Q: What does HSE give for the (001) facet of gadolinium tantalate (GdTaO₄) [P2/c] (terminated by O over O and GdTa, from the bulk band edges)?
A: The ionization energy is 8.56 eV.

Q: What does r²SCAN give for the (001) surface of CdZnSi2As4 [I-4] (ending in half a plane of As over ZnSi, from the bulk band edges)?
A: The ionization energy is 5.49 eV.

Q: What does r²SCAN give for the (010) surface of Ce4NS3Cl3 [Cmc21] (ending in S over 2 Cl, from the bulk band edges)?
A: The ionization energy is 4.47 eV.

Task: estimate the r2SCAN+rVV10 result for the (110) surface of LiNO3·3H2O [Cmcm] (ending in H over OH, from the bulk band edges).
Answer: ionization energy 6.67 eV